DFT results

With DFT-PBEsol, we obtain for a (001) film of HfTaSi (about 7 Å thick (on the ordered crystal's own axes), with Nb for the outermost Hf) a mean NN distance of 2.692 angstrom, a distance between the outermost atomic planes of 4.466 angstrom and a nearest-neighbour separation between a substitutional atom and the host film of 2.695 angstrom.

Calculations on the (10-10) surface plane of CoPt2O6 (No. 162) (13.2 Å slab) with DFT (r2SCAN) yield a mean NN distance of 1.956 angstrom, a film thickness measured between the outermost atomic centers of 11.81 angstrom and a shortest interatomic distance of 1.895 angstrom.

With DFT (r2SCAN), we obtain for the (010) surface plane of Ti4In (No. 71) (3.9 Å slab) a mean NN distance of 2.700 angstrom, a film thickness measured between the outermost atomic centers of 2.935 angstrom and a shortest interatomic distance of 2.660 angstrom.

Calculations on the (100) surface plane of Lu2Ni2In (No. 127) (3.6 Å slab) with DFT (r2SCAN) yield a mean NN distance of 2.519 angstrom, a film thickness measured between the outermost atomic centers of 2.605 angstrom and a shortest interatomic distance of 2.475 angstrom.

With DFT (r2SCAN), we obtain for the (110) surface plane of YFeF6 (No. 225) (8.7 Å slab) a mean NN distance of 1.953 angstrom, a film thickness measured between the outermost atomic centers of 8.379 angstrom and a shortest interatomic distance of 1.784 angstrom.

Calculations on the (010) surface plane of CsSnSb (No. 12) (8.9 Å slab) with DFT (r2SCAN) yield a mean NN distance of 3.195 angstrom, a film thickness measured between the outermost atomic centers of 7.495 angstrom and a shortest interatomic distance of 2.769 angstrom.

Calculations on a (100) slab of CaCuP2 (slab thickness of about 10 Å, indexed in the ordered cell, Ca atoms nearest the surface replaced with Y) with DFT-PBEsol yield a mean NN distance of 2.454 angstrom, a distance between the outermost atomic planes of 8.577 angstrom and a nearest-neighbour separation between a substitutional atom and the host film of 2.691 angstrom.

Calculations on a (100) slab of Ti2In5 (thickness of about 10 Å, with substitution of the outermost In by Cd) with DFT-PBEsol yield a mean NN distance of 2.889 angstrom, a distance between the outermost atomic planes of 9.195 angstrom and a nearest-neighbour separation between a substitutional atom and the host film of 2.836 angstrom.

Calculations on the (10-10) surface plane of Sc3Pd2Ni (No. 164) (11.8 Å slab) with DFT (r2SCAN) yield a mean NN distance of 2.675 angstrom, a film thickness measured between the outermost atomic centers of 10.53 angstrom and a shortest interatomic distance of 2.503 angstrom.

Calculations on the (10-10) surface plane of AgSnCl3 (No. 148) (4.1 Å slab) with hybrid DFT (HSE06) yield a mean NN distance of 2.529 angstrom, a film thickness measured between the outermost atomic centers of 3.422 angstrom and a shortest interatomic distance of 2.463 angstrom.

With DFT-PBEsol, we obtain for the (100) surface plane of ZrSbSe (No. 71) (5.6 Å slab) a mean NN distance of 2.687 angstrom, a film thickness measured between the outermost atomic centers of 4.434 angstrom and a shortest interatomic distance of 2.529 angstrom.

With DFT (r2SCAN), we obtain for the (11-20) surface plane of Ca2BiSb (No. 160) (7.3 Å slab) a mean NN distance of 3.073 angstrom, a film thickness measured between the outermost atomic centers of 5.227 angstrom and a shortest interatomic distance of 2.996 angstrom.

Calculations on the (100) surface plane of BaMgS2 (No. 62) (7.1 Å slab) with hybrid DFT (HSE06) yield a mean NN distance of 2.557 angstrom, a film thickness measured between the outermost atomic centers of 8.238 angstrom and a shortest interatomic distance of 2.308 angstrom.

With DFT (r2SCAN), we obtain for the (010) surface of Ca2AuGa (Amm2) (8.2 Å film) a mean NN distance of 2.809 angstrom, a film thickness measured between the outermost atomic centers of 6.299 angstrom and a shortest interatomic distance of 2.512 angstrom.

With DFT (r2SCAN), we obtain for the (001) surface plane of HfTa5Mo6 (No. 71) (13.6 Å slab) a mean NN distance of 2.753 angstrom, a film thickness measured between the outermost atomic centers of 11.43 angstrom and a shortest interatomic distance of 2.704 angstrom.

Calculations on the (100) surface plane of B5P2AsSb2 (No. 5) (3.8 Å slab) with DFT (r2SCAN) yield a mean NN distance of 1.903 angstrom, a film thickness measured between the outermost atomic centers of 3.624 angstrom and a shortest interatomic distance of 1.552 angstrom.

With DFT-PBEsol, we obtain for the (110) surface plane of LaUAs2 (No. 123) (11.8 Å slab) a mean NN distance of 2.888 angstrom, a film thickness measured between the outermost atomic centers of 9.141 angstrom and a shortest interatomic distance of 2.793 angstrom.

Calculations on the (100) surface plane of Cs2IrFCl5 (No. 107) (7.1 Å slab) with DFT (r2SCAN) yield a mean NN distance of 2.463 angstrom, a film thickness measured between the outermost atomic centers of 6.559 angstrom and a shortest interatomic distance of 1.956 angstrom.

Calculations on the (100) surface plane of Zr2Co2Al (No. 127) (3.4 Å slab) with DFT (r2SCAN) yield a mean NN distance of 2.352 angstrom, a film thickness measured between the outermost atomic centers of 2.397 angstrom and a shortest interatomic distance of 2.342 angstrom.

With hybrid DFT (HSE06), we obtain for the (10-10) surface plane of Ga6P5As (No. 157) (5.8 Å slab) a mean NN distance of 2.338 angstrom, a film thickness measured between the outermost atomic centers of 4.236 angstrom and a shortest interatomic distance of 2.301 angstrom.

Calculations on the (110) surface plane of Pd4CuAl3 (No. 123) (4.3 Å slab) with DFT (r2SCAN) yield a mean NN distance of 2.541 angstrom, a film thickness measured between the outermost atomic centers of 2.207 angstrom and a shortest interatomic distance of 2.504 angstrom.

With DFT (r2SCAN), we obtain for the (110) surface plane of RhPdZnGa (No. 216) (4.2 Å slab) a mean NN distance of 2.567 angstrom, a film thickness measured between the outermost atomic centers of 2.434 angstrom and a shortest interatomic distance of 2.537 angstrom.

Calculations on the (110) surface plane of MoPtPdNi (No. 99) (3.8 Å slab) with DFT (r2SCAN) yield a mean NN distance of 2.472 angstrom, a film thickness measured between the outermost atomic centers of 2.001 angstrom and a shortest interatomic distance of 2.396 angstrom.

Calculations on the (101) surface plane of Sc3RhCo2 (No. 123) (8.9 Å slab) with DFT-PBEsol yield a mean NN distance of 2.569 angstrom, a film thickness measured between the outermost atomic centers of 7.688 angstrom and a shortest interatomic distance of 2.438 angstrom.